Formula	Symmetry	Functional	Remark	Result
InAg2La5	#140	r2SCAN meta-GGA	-	bulk modulus B0 42 GPa
CaRb4Br6	#167	r2SCAN+rVV10	-	zz component of the Ca electric-field-gradient tensor in its principal axis system -0.048 ×10²¹ V/m²; ηQ(Ca) 0.00; absolute value of the nuclear quadrupole coupling constant of calcium 0.047 MHz; highest Ca NQR frequency 0.010 MHz; zz component of the Br electric-field-gradient tensor in its principal axis system 4.14 ×10²¹ V/m²; ηQ(Br) 0.62
Ga6Ni6La	#71	r2SCAN meta-GGA	-	calculated band gap 0.00 eV
CuMoSbO6	P42nm	r2SCAN+U	-	Sb 5p orbital occupancy per atom 1.0; centroid of the occupied Sb 5p PDOS (E_VBM = 0) -6.25 eV; O 2p orbital occupancy per atom 5.0; centroid of the occupied O 2p PDOS (E_VBM = 0) -4.06 eV
Ag9Pd3Sr	#12	r2SCAN meta-GGA	-	plasma frequency 5.25 eV; Fermi-surface rms average of vF 8.12 ×10⁵ m/s; ρ0λ product 15.1 ×10⁻¹⁶ Ω m²; lowest free-carrier plasma energy 5.10 eV; ħω_p (max) 5.44 eV; resistivity × MFP along the best axis 13.8 ×10⁻¹⁶ Ω m²
ZrY5P6	#12	r2SCAN meta-GGA	metallic, and in good metals electrons carry most of the heat	Pugh's ductility index (B/G) 1.41; compressional wave velocity 6.50 km s⁻¹; transverse elastic wave velocity vt 3.92 km s⁻¹; average sound velocity 4.34 km s⁻¹; TD 461 K; theoretical minimum κL 1.0 W/(m·K)
LiPSeS2	#12	r2SCAN + SOC	-	valence-band spin-splitting energy 0.00 meV; valence-band spin-splitting coefficient α 0.00 eV Å; CB spin splitting 0.00 meV; coefficient α of the linear-in-k spin splitting in the conduction band 0.00 eV Å
AgPt9Sc2	#123	r2SCAN meta-GGA	-	scandium 3d density of states at the Fermi energy per eV per scandium atom 0.29; platinum 5d density of states at the Fermi energy per eV per platinum atom 0.94; silver 4d density of states at the Fermi energy per eV per silver atom 0.18